First-principles data

the reaction BCl2* → BCl* + Cl* on W(110); rev-vdW-DF2 (remark: not checked against measurements); reaction energy at infinite separation of the adsorbed species -1.19 eV
H-covered Ge(001)-2×1, with one Sb atom as the first atom's partner in its dimer, reaction H* + H* → H2(g) (recombinative desorption) at neighbouring atoms of two dimers in one row (Ge-H and Ge-H), Sb not H-terminated, 2.56 nm² slab cell; HSE06-D3(BJ)//r2SCAN+rVV10 (remark: not checked against measurements); E_rxn to fully separated products 1.60 eV; reaction energy to the adsorbed products, before desorption 1.49 eV; E_des of the gaseous product 0.10 eV
*CHOH → *HCO + *H over Ir(211); optB88-vdW//rev-vdW-DF2 (remark: not checked against measurements); reaction energy at infinite separation of the adsorbed species -0.58 eV
reaction Mo(N(CH3)2)* → Mo(CH3NCH2)* + H* on Si-terminated hexagonal MoSi2(10-11); RPBE//rev-vdW-DF2 (remark: this method puts whole depositions too far uphill); reaction energy at infinite separation of the adsorbed species 0.41 eV
amorphous HfO2 with 6.7 OH per nm², reaction O-H* + Hf(MeCp)2Me2 → O-Hf(MeCp)2Me* + CH4 (Hf(MeCp)2Me2 = dimethylbis(methylcyclopentadienyl)hafnium) at a full inhibitor layer of acetic acid (bound by AcOH + OH* → C2H3O2* + H2O; 6.7 per nm²), less one molecule per cell,, 1.19 nm² cell; HSE06-D3(BJ)//r2SCAN+rVV10 (remark: not checked against measurements; a surface atom is drawn up, over an unknown barrier; one patch of a glass that a learned potential made); reaction energy before product desorption, relative to the separated reactants -1.65 eV; reaction energy from the separated reactants to the separated products -1.53 eV
H atom transfer from adsorbed PH₃ to the Si-terminated Mo₃Si(110) surface, leaving PH₂*; RPBE//rev-vdW-DF2 (remark: not checked against measurements); reaction energy at infinite separation of the adsorbed species 0.27 eV
the reaction Ti(N(CH3)2)2(NH3)* → Ti(N(CH3)2)(NH3)* + N(CH3)2* on N/Ti-terminated TiN(100); r2SCAN+rVV10//rev-vdW-DF2 (remark: this method puts whole depositions too far uphill); reaction energy at infinite separation of the adsorbed species 1.44 eV
reaction acac* → CH3C(O)CHC(CH2)O* + H* on Si-terminated IrSi(011) (axes b < a < c), acac: acetylacetonate; optB88-vdW//rev-vdW-DF2 (remark: not checked against measurements); reaction energy at infinite separation of the adsorbed species -0.17 eV
hydrogenated amorphous silicon carbonitride (SiCN:H) with 39% H (modelled as Si36N22C28H54), reaction Si-H + CH3OH → Si-OCH3 + H2 of one molecule with one Si-H bond, at one 1.49 Å bond picked as typical, with the attacked Si bonded to 1 H, 2 N and 1 C, and the leaving H to 1 Si; rev-vdW-DF2 on r2SCAN+rVV10 geometries (remark: the same calculation in r2SCAN+rVV10 missed its lab check on reaction energies; the glass is a bond-switching model); reaction energy ΔE (from the isolated molecule and bare glass, byproduct released as gas, negative if favorable) -0.92 eV
clean Ge(001)-(2×1) with a top layer of Si, reaction BH3(g) → BH2* + H* (dissociative adsorption) at the two atoms of one dimer (bare Si and bare Si), 2.56 nm² simulation cell; RPBE//r2SCAN+rVV10 (remark: not checked against measurements); reaction energy ΔE, separated reactants → product -1.58 eV
surface step TiCl* + H* → Ti* + HCl* over Al-terminated Al₃Ti(110); optB88-vdW//rev-vdW-DF2 (remark: this method puts whole depositions too far uphill); reaction energy at infinite separation of the adsorbed species 2.27 eV
F atom transfer from adsorbed SiF₃CH₃ to the Si-terminated NbSi₂(10-12) surface, leaving SiF₂CH₃*; RPBE//rev-vdW-DF2 (remark: not checked against measurements); reaction energy at infinite separation of the adsorbed species 0.27 eV
dissociation of adsorbed SiBrI into SiBr* and I* on Si-terminated t-WSi₂(112) (tetragonal); optB88-vdW//rev-vdW-DF2 (remark: not checked against measurements); reaction energy at infinite separation of the adsorbed species -0.29 eV
surface reaction H₂* + I* → HI* + H* on the Mo(321) surface; optB88-vdW//rev-vdW-DF2 (remark: not checked against measurements); reaction energy at infinite separation of the adsorbed species 1.37 eV
Si(100)-2×1:H, with a single H on every dimer atom, reaction Si-H* + Hf(MeCp)2Me(OMe) → Si-Hf(MeCp)2(OMe)* + CH4 (Hf(MeCp)2Me(OMe) = methoxo(methyl)bis(methylcyclopentadienyl)hafnium), 1.18 nm² periodic slab model; r2SCAN+rVV10 (remark: not checked against measurements); reaction energy from the separated reactants to the separated products -1.05 eV
the reaction CH2NCHC* → CHNCHC* + H* on Co/Si-terminated CoSi(100); r2SCAN+rVV10//rev-vdW-DF2 (remark: not checked against measurements; the slab's lower magnetic state isn't used); reaction energy at infinite separation of the adsorbed species 0.11 eV
CH₃CCHCCH₂* dissociation to CH₃CCHCCH* + H* on the CoAl(110) surface exposing both Al and Co; r2SCAN+rVV10//rev-vdW-DF2 (remark: not checked against measurements; the slab's lower magnetic state isn't used); reaction energy at infinite separation of the adsorbed species -0.86 eV
Rh(CH₂CHCH₂)₃* → Rh(CH₂CHCH₂)₂* + CH₂CHCH₂* step on Si-terminated RhSi(011), MnP prototype, with b < a < c; r2SCAN+rVV10//rev-vdW-DF2 (remark: this method puts whole depositions too far uphill); reaction energy at infinite separation of the adsorbed species -2.45 eV
splitting of surface-bound MoO(NH)Cl₂ into surface-bound MoONCl₂ and one hydrogen adatom on the (001) face of beta-Mo₂N terminated by molybdenum and nitrogen; optB88-vdW//rev-vdW-DF2 (remark: this method puts whole depositions too far uphill); reaction energy at infinite separation of the adsorbed species 0.13 eV
Al–F bond scission of AlF* to Al* + F* over Rh(111); RPBE//rev-vdW-DF2 (remark: this method puts whole depositions too far uphill); reaction energy at infinite separation of the adsorbed species 2.42 eV
the reaction CH3N(C)CH2CH2N(CH)CH3* → CH3N(C)CH2CH2NCH3* + CH* on Al/Ni-terminated NiAl(110); optB88-vdW//rev-vdW-DF2 (remark: not checked against measurements); reaction energy at infinite separation of the adsorbed species -0.10 eV
CCCHCCC* → CCHCC* + C2* on Al/Ir-terminated IrAl(110); rev-vdW-DF2 (remark: not checked against measurements); reaction energy at infinite separation of the adsorbed species 0.08 eV
CH₃OH* dissociation to CH₂OH* + H* on the CoSi₂(110) surface exposing both Co and Si; optB88-vdW//rev-vdW-DF2 (remark: not checked against measurements); reaction energy at infinite separation of the adsorbed species 0.07 eV
reaction SiN(C(CH3)(NCH(CH3)2))(CH(CH3)2)* → iPr-amd* + Si* on Si-terminated NiSi2(111), iPr-amd: N,N'-diisopropylacetamidinate; RPBE//rev-vdW-DF2 (remark: not checked against measurements); reaction energy at infinite separation of the adsorbed species -0.22 eV